DFT results

the aqueous equilibrium [Cu(H2O)4]⁺ + C4H13N3 ⇌ [Cu(C4H13N3)(H2O)]⁺ + 3 H2O, ligand, in any protonation state: diethylenetriamine
functional: ωB97M-V/SMD//B3LYP-D4 with no outer waters
remark: this method missed its lab check; the method's mean absolute error on like measurements is 8.1 log units
binding constant expressed as log10 K at 25 °C: 16.6
standard reaction free energy ΔG° at 25 °C: -94.5 kJ mol⁻¹

substitutional Zn at the Al site of the Σ5 (310)[001] symmetric tilt grain boundary in CsCl-type RuAl, 1 solute atom per 0.84 nm²
functional: DFT-r2SCAN
remark: not checked against measurements
Rice-Wang change in work of separation per solute atom, solute left in its as-cleaved position (negative if embrittling): -0.10 eV
Δ(2γ_int), solute left at its as-cleaved site: -0.02 J/m2
ΔE_seg,surf vs substitutional site in bulk RuAl, as-cleaved solute position, negative if bound: -0.79 eV

tetragonal rutile SnO2, Si_Sn, charge +1, spin 1/2, about C2v symmetry, nucleus: Si with 5 O at 1.74 to 1.82 Å, part of the defect, 2.13 Å from the atom with the most spin
functional: DD-PBE0 on HSE06 geometries
remark: the isotropic part lacks core polarization
isotropic part of the ²⁹Si hyperfine tensor: 9.57 MHz
A_dip(²⁹Si) (A∥ = A_iso + 2A_dip): -0.38 MHz

a-InGaZnO (In:Ga:Zn = 4:2:3), O atom (bonded to 3 In and 1 Ga; 2.66 Å from the defect) at an O vacancy holding one H (charge -1; as H on metal; the missing O was bonded to 3 In and 1 Zn; nearest metals In at 2.2 Å, In at 2.2 Å, Zn at 2.3 Å, In at 2.3 Å and Ga at 3.2 Å)
functional: DFT-r2SCAN
remark: not checked against measurements; a learned potential made the glass; it may ionize in a larger cell; metals trap two of the electrons, and in HSE06 such forms are almost never as stable as charge +1; without the cell's charged background, about 0.2 eV higher per unit of positive charge; with the core hole its sign may differ
initial-state contribution to the O 1s binding energy shift from the average over O atoms in the defect-free film: 0.15 eV
change in the atom's initial-state O 1s binding energy on introducing the defect: 0.03 eV

C on Si's site near the interface of nitrided SiO2 on 4H-SiC(11-20), 2.3 Å into the 4H-SiC from interface 2, at a site bonded to 3 C + 1 N
functional: HISS
remark: one site in one model; the same calculation in HSE06 missed its lab check
effective correlation energy U_eff at charge state 0: 3.61 eV
effective correlation energy U_eff at charge state -1: 0.26 eV

WS2 (2H polytype, P63/mmc) containing 5.7×10²⁰ Nb atoms per cm³ on 3.12% of its W lattice sites, bulk layered host at its undoped r2SCAN+rVV10 lattice constants, regularly spaced neutral dopants, without spin-orbit effects
functional: HSE06 on r2SCAN+rVV10 geometries
remark: this method missed its lab check
theoretical doping-induced change in the separation of the host-like conduction and valence band edges: -0.087 eV

a free-standing (100) film of 8 cation layers cut from tetragonal (P42/nmc) HfO2, indexed on a 3.6 × 3.6 × 5.2 Å cell, with 1 × (O added as a peroxide) on each face per 37 Å² cell
functional: r2SCAN+rVV10
remark: not checked against measurements; it may have no barrier to the lower form; only metastable
surface energy per unit area (mean of both faces, relative to the crystal and free O2 at 0 K): 1.9 J/m2
total energy referenced to the bulk monoclinic (P21/c) crystal and isolated O2 molecules at T = 0 K: 686.6 meV per cation
ΔE above the lowest-energy configuration found for the same film: 87 meV per cation
absolute vacuum-level difference between the two surfaces: 0.00 eV

amorphous SiO2 surface with an OH density of 4.1 nm⁻², reaction O-H* + Hf(OtBu)4 → O-Hf(OtBu)3* + tBuOH (Hf(OtBu)4 = tetrakis(tert-butoxo)hafnium) at a full inhibitor layer of acetic acid (bound by AcOH + OH* → C2H3O2* + H2O; 3.4 per nm²), 1.45 nm² surface unit cell
functional: HSE06-D3(BJ)//r2SCAN+rVV10
remark: not checked against measurements; an unconfirmed saddle; one patch of a glass that a learned potential made; the slab has a lower form
transition-state energy referenced to the reactants at infinite separation: -0.20 eV
activation energy from the adsorbed state: 0.98 eV

zinc-blende-type AlN alloyed with Zn and V at cation fractions of 25% and 12.5%, respectively, cell and ions relaxed to zero stress, single Al30Zn12V6N48 SQS cell
functional: r2SCAN+rVV10
unit-cell volume per cation site: 21.70 Å^3

Cl-covered Ge(100) at 4.7 Cl atoms/nm², starting from the clean p(2×2) buckled-dimer surface, removal of one surface atom as GeCl2(g), surface unit cell of 1.28 nm²
functional: RPBE//r2SCAN+rVV10
remark: not checked against measurements; an upper bound
E_rem, lowest value among the sites found, any ligands sourced from the surface: 1.90 eV

Si2N2O in Cmc21, Zn_Si, charge 0, spin 1, about C1 symmetry, nucleus: Si with 1 O at 1.62 Å and 3 N at 1.71 to 1.74 Å, 1.74 Å from the atom with the most spin, mean of 2 alike
functional: DD-PBE0 on HSE06 geometries
remark: the isotropic part lacks core polarization
isotropic part of the ²⁹Si hyperfine tensor: 14.1 MHz
A_dip(²⁹Si) (A∥ = A_iso + 2A_dip): 0.11 MHz

Si3H8 adsorbed on Si-terminated HfSi(210) (axes b < c < a)
functional: RPBE//rev-vdW-DF2
remark: the same calculation in rev-vdW-DF2 missed its lab check on binding energies; an adsorbate has partly split
harmonic-oscillator adsorption free energy at 10 Pa, 200 °C: 0.48 eV
harmonic-oscillator adsorption free energy at 10 Pa, 300 °C: 0.80 eV
harmonic-oscillator adsorption free energy at 10 Pa, 400 °C: 1.11 eV

the gas-phase reaction BH2Ph → BH + C6H6
functional: ωB97M(2)//PBE0-D3(BJ)
remark: not checked against measurements
enthalpy of activation at 298 K (one step): 422.3 kJ mol⁻¹

clean Cu(111), reaction RuO4 → RuO3* + O* at a full inhibitor layer of benzotriazole (bound by benzotriazole → C6H4N3* + ½ H2; 4.7 per nm²), 1.48 nm² periodic slab, gas held at 10 Pa
functional: transition-state theory on rev-vdW-DF2//r2SCAN+rVV10
remark: not checked against measurements; from a constrained structure, not a true saddle; the adsorbed precursor is ionized, so this holds only at about one per cell; the inhibitors move aside, over an unknown barrier; the rate leaves out the wait in a deeper state, so may be far too fast; the top may be a constrained point on the way into the layer; with estimated vibrations
log10(r_net / s⁻¹) per site at 150 °C, competing reactions neglected: -13.2
log10(r_net / s⁻¹) per site at 250 °C, competing reactions neglected: -10.6
log10(r_net / s⁻¹) per site at 350 °C, competing reactions neglected: -8.7

low-density a-InGaZnO4 model with ρ = 5.53 g·cm⁻³, Zn atom (bonded to 4 O and 1 H; to 5 O without the defect; 1.70 Å from the defect) at interstitial H (charge -1; as H on metal; nearest metals Zn at 1.6 Å, Zn at 1.7 Å, In at 3.2 Å, In at 3.4 Å and Zn at 3.4 Å)
functional: LAK on r2SCAN geometries
remark: such values missed their lab check; a learned potential made the glass; usually not the lowest form at this charge
electric quadrupole interaction constant C_Q(⁶⁷Zn): 14.2 MHz

clean Mo(110), reaction N2H4 → NH2* + NH2* (dissociative adsorption), surface cell area 1.12 nm²
functional: transition-state theory on RPBE//r2SCAN+rVV10
remark: r2SCAN+rVV10 missed its lab check on barriers
log10(k/s⁻¹) from the adsorbed state at 100 °C: 10.9
log10(k/s⁻¹) from the adsorbed state at 200 °C: 11.5
log10(k/s⁻¹) from the adsorbed state at 300 °C: 11.8
log10(k/s⁻¹) from the adsorbed state at 400 °C: 12.1

germanium-doped Hf0.5Zr0.5O2 in the polar Pca2_1 phase, Ge on 9.38% of cation sites, zero stress, single Zr15Hf14Ge3O64 SQS, single domain, axis 1 ∥ long axis, axis 3 ∥ P (fluorite reference)
functional: DFT-HSE06
remark: not checked against measurements; the polar phase is strongly distorted
piezoelectric tensor component e33: -2.51 C/m2
piezoelectric tensor component e31: -3.76 C/m2
piezoelectric tensor component e32: -1.92 C/m2
piezoelectric tensor component e15: -0.72 C/m2
piezoelectric tensor component e24: 0.83 C/m2

H-covered InP(001)-2×2, reaction CH3(g) + H* → CH4(g) (abstraction by a radical) at a surface P atom, a single H on every dimer, surface cell of 1.39 nm²
functional: transition-state theory on RPBE//r2SCAN+rVV10
remark: r2SCAN+rVV10 missed its lab check on barriers
log10 r (r in s⁻¹ per free site), from the gas phase at 1 Torr and 400 °C: 3.6
log10 r (r in s⁻¹ per free site), from the gas phase at 1 Torr and 550 °C: 3.8
log10 r (r in s⁻¹ per free site), from the gas phase at 1 Torr and 700 °C: 4.0

hydrogenated amorphous silicon carbonitride (SiCN:H) with 21% H (modelled as Si46N32C26H28), reaction Si-N + H2O → Si-OH + H-N of one molecule with one Si-N bond, at one 1.81 Å bond picked as typical, with the attacked Si bonded to 3 N and 1 C, and the leaving N to 3 Si at angles of 113° and 121° to the bond, at the transition state
functional: r2SCAN+rVV10
remark: the glass is a bond-switching model; other bonds change too; the highest of 2 saddles
distance between the attacked Si and the leaving N: 2.06 Å
internuclear distance r between the attacked silicon and the oxygen of the attacking molecule: 2.35 Å
separation between the incoming molecule's O and the transferred H: 1.86 Å
N···H distance (leaving atom to transferred atom): 1.04 Å

dissociative electron attachment to gas-phase HfS yielding S⁻ and Hf
functional: B2GP-PLYP-D3(BJ)//ωB97X-D3(BJ)
remark: not checked against measurements; includes a large, rough spin-orbit shift; an atom's spin-orbit lowering may be too small
thermochemical reaction threshold ΔE(0 K): 4.10 eV

β-ZrF4(100) carrying one extra ZrF4 formula unit, reaction Zr* + F* + CH3OH(g) → Zr(OCH3)* + HF(g) at the added Zr atom (originally bonded to 6 F), surface unit cell of 1.54 nm²
functional: rev-vdW-DF2//r2SCAN+rVV10
remark: not checked against measurements; a state may be metastable
energy change on ligand uptake: 0.04 eV

CF2CCHC(CF2)O adspecies on the Al termination of CuAl2(001) (theta phase)
functional: r2SCAN+rVV10//rev-vdW-DF2
remark: the same calculation in rev-vdW-DF2 missed its lab check; some starts fell apart, so it may be short-lived
formation energy referenced to gas-phase H2O, CH4, HF and H2: 8.37 eV

a-InGaZnO (In:Ga:Zn = 2:2:1), In atom (bonded to 6 O; 2.61 Å from the defect) at interstitial H (charge +1; as a hydroxyl; nearest metals Ga at 2.3 Å, Ga at 2.5 Å, Ga at 2.5 Å, In at 2.6 Å and Zn at 3.0 Å)
functional: LAK on r2SCAN geometries
remark: such values missed their lab check, which had only other elements; a learned potential made the glass
¹¹⁵In NQCC (C_Q): 137 MHz

fcc Al(111) with a flat, clean surface, 111 Å² surface cell
functional: LAK + Boltzmann transport
remark: the same calculation in r2SCAN missed its lab check
1 - p (0 for a specular surface): 0.478
one surface's contribution to (ρ − ρ_0)d in a thick film: 4.62 μΩ cm nm
diffuse fraction (1 − p) for the unrelaxed atomic positions, 0 for mirror-like reflection: 0.478
Δρ·d per surface, thick-film limit, p = 0: 9.67 μΩ cm nm